First-principles data

Within PET-OMat-S (machine-learned potential), In3GaP4 (P-43m) ([110] axis strained uniaxially by -2.4%) is found to have an elastic strain energy of 4.259 meV atom⁻¹ and a uniaxial stress (+ tensile, − compressive) of -2.292 GPa.
Within PBE, GeSi2O6 (C2) (-2.4% uniaxial strain along [100]) is found to have an elastic strain energy of 1.816 meV atom⁻¹ and a uniaxial stress (+ tensile, − compressive) of -1.538 GPa.
t-HfO2 (shear strain of +1.5% between the [001] and [100] directions) was studied in PET-OMat-S (machine-learned potential), where its elastic strain energy equals 0.079 meV atom⁻¹ and its shear stress σs equals 0.163 GPa.
HfSn2 (P6222) (+2.4% biaxial strain in the (0001) plane) was studied in PBE (remark: doubtful), where its elastic strain energy equals 15.81 meV atom⁻¹.
trigonal SbI3 ((0001) in-plane biaxial strain of -0.5%) was studied in PET-OMat-S+D3(BJ) (machine-learned potential), where its elastic strain energy equals 0.179 meV atom⁻¹ and its half-trace of the in-plane stress tensor (compression negative) equals -0.154 GPa.
Within PET-MAD-S 1.6 (machine-learned potential), Cd2ZnTe3 (Imm2) (-1% biaxial strain in the (010) plane) is found to have an elastic strain energy of 1.468 meV atom⁻¹ and a half-trace of the in-plane stress tensor (compression negative) of -0.720 GPa.
Within PET-OMAD-S (machine-learned potential), HfTi3Si8 (Amm2) (shear strain of +6.75% between the [100] and [010] directions) is found to have an elastic strain energy of 25.63 meV atom⁻¹ and a shear stress σs of 8.501 GPa.
Within PET-OMat-S (machine-learned potential), Hf3NbO8 (Amm2) (ε = -3% along [010], all other strain components zero) is found to have an elastic strain energy of 11.40 meV atom⁻¹ and a uniaxial stress (+ tensile, − compressive) of -11.26 GPa.
Within PBE+D3(BJ), ZrPtSe4 (P2/c) ((100) in-plane biaxial strain of +0.5%) is found to have an elastic strain energy of 0.379 meV atom⁻¹ and a half-trace of the in-plane stress tensor (compression negative) of 0.531 GPa.
Within MACE-MPA-0 (machine-learned potential), Ru3IrO8 (C2/m) (+1.5% biaxial strain in the (001) plane) is found to have an elastic strain energy of 3.888 meV atom⁻¹ and a half-trace of the in-plane stress tensor (compression negative) of 3.849 GPa.
Pb3Se2Te (P-3m1) (+0.75% biaxial strain in the (0001) plane) was studied in r2SCAN, where its elastic strain energy equals 0.735 meV atom⁻¹ and its half-trace of the in-plane stress tensor (compression negative) equals 0.527 GPa.
Within PBEsol, MgZnO2 (R3m) (biaxially strained by +2.4% in the (0001) plane, cell otherwise fixed) is found to have an elastic strain energy of 12.79 meV atom⁻¹ and a half-trace of the in-plane stress tensor (compression negative) of 6.865 GPa.
Within r2SCAN+D3(BJ), Ga2PAs (P3m1) (-3% biaxial strain in the (10-10) plane) is found to have an elastic strain energy of 24.08 meV atom⁻¹ and a half-trace of the in-plane stress tensor (compression negative) of -6.125 GPa.
ScIn2YN4 (P3m1) (biaxially strained by +3% in the (11-20) plane, cell otherwise fixed) was studied in MACE-MPA-0+D3(BJ) (machine-learned potential), where its elastic strain energy equals 20.35 meV atom⁻¹ and its half-trace of the in-plane stress tensor (compression negative) equals 6.613 GPa.
MnSe (R-3m) (-2% biaxial strain in the (0001) plane) was studied in WC (remark: doubtful: it includes the strain energy of another functional's geometry), where its elastic strain energy equals -3.558 meV atom⁻¹.
KTaO3 (Pm-3m) (-3.6% biaxial strain in the (001) plane) was studied in PBEsol, where its elastic strain energy equals 60.24 meV atom⁻¹ and its half-trace of the in-plane stress tensor (compression negative) equals -22.64 GPa.
delafossite PtCoO2 ((11-20) in-plane biaxial strain of +0.75%) was studied in PET-OMAD-S (machine-learned potential), where its elastic strain energy equals 1.852 meV atom⁻¹ and its half-trace of the in-plane stress tensor (compression negative) equals 3.924 GPa.
Within PET-OMat-S+D3(BJ) (machine-learned potential), KNaNiF4 (I4mm) ([110] axis strained uniaxially by +1%) is found to have an elastic strain energy of 0.287 meV atom⁻¹ and a uniaxial stress (+ tensile, − compressive) of 0.641 GPa.
Cs2LiVS4 (Fddd) ([010] axis strained uniaxially by +2.4%) was studied in MACE-MPA-0 (machine-learned potential), where its elastic strain energy equals 1.059 meV atom⁻¹ and its uniaxial stress (+ tensile, − compressive) equals 0.428 GPa.
ZrCd2 (I4/mmm) ((001) in-plane biaxial strain of +3%) was studied in PET-OMAD-S (machine-learned potential), where its elastic strain energy equals 7.936 meV atom⁻¹ and its half-trace of the in-plane stress tensor (compression negative) equals 1.978 GPa.
Within MACE-MPA-0 (machine-learned potential), V3Al2N (P4_132) (biaxially strained by +3% in the (001) plane, cell otherwise fixed) is found to have an elastic strain energy of 31.89 meV atom⁻¹ and a half-trace of the in-plane stress tensor (compression negative) of 13.01 GPa.
Within SevenNet-0 (machine-learned potential), HfMoP2 (Imm2) (-2.4% uniaxial strain along [001]) (remark: doubtful: it relaxed to a cell whose proportions differ from the given one's by over 8%) is found to have an elastic strain energy of 3.748 meV atom⁻¹ and a uniaxial stress (+ tensile, − compressive) of -3.073 GPa.
In2GaSb3 (I-4m2) (+3% biaxial strain in the (001) plane, other dimensions held) was studied in PBE, where its elastic strain energy equals 15.22 meV atom⁻¹ and its half-trace of the in-plane stress tensor (compression negative) equals 2.248 GPa.
Within vdW-DF-cx, SnGeO4 (Pmn2_1) ((010) in-plane biaxial strain of +1%) is found to have an elastic strain energy of 1.210 meV atom⁻¹ and a half-trace of the in-plane stress tensor (compression negative) of 1.930 GPa.
Mg3Sb2 (P-3m1) ((11-20) in-plane biaxial strain of -1%) was studied in MS2, where its elastic strain energy equals 1.277 meV atom⁻¹ and its half-trace of the in-plane stress tensor (compression negative) equals -0.785 GPa.
Within PBE+D3(BJ), CuAu-ordered Ga2AsSb (P-4m2) (+3% uniaxial strain along [001]) is found to have an elastic strain energy of 6.407 meV atom⁻¹ and a uniaxial stress (+ tensile, − compressive) of 2.062 GPa.
ScAlO3 (R32) (+2.4% uniaxial strain along [0001], other dimensions held) was studied in PBE, where its elastic strain energy equals 5.457 meV atom⁻¹ and its uniaxial stress (+ tensile, − compressive) equals 7.285 GPa.
NbWV2O8 (P2/m) ([100] axis strained uniaxially by +1%) was studied in PET-OMat-S (machine-learned potential) (remark: doubtful: it relaxed to a cell whose proportions differ from the given one's by over 8%), where its elastic strain energy equals 0.460 meV atom⁻¹ and its uniaxial stress (+ tensile, − compressive) equals 1.286 GPa.
L11 PtCu (R-3m) (-1% uniaxial strain along [0001]) was studied in MEAM (force field), where its elastic strain energy equals 0.579 meV atom⁻¹ and its uniaxial stress (+ tensile, − compressive) equals -1.345 GPa.
Mg2GeO2S2 (Cm) (+2.4% biaxial strain in the (001) plane) was studied in MACE-MPA-0 (machine-learned potential), where its elastic strain energy equals 6.477 meV atom⁻¹ and its half-trace of the in-plane stress tensor (compression negative) equals 2.625 GPa.
Within B3LYP, Ge5Si3 (Cm) ([010] axis strained uniaxially by -3%) (remark: doubtful: it includes the strain energy of another functional's geometry) is found to have an elastic strain energy of 13.23 meV atom⁻¹.
Within SevenNet-l3i5 (machine-learned potential), ZrCo6Ge3Si3 (P-6m2) ((0001) in-plane biaxial strain of +2%) is found to have an elastic strain energy of 10.18 meV atom⁻¹ and a half-trace of the in-plane stress tensor (compression negative) of 6.195 GPa.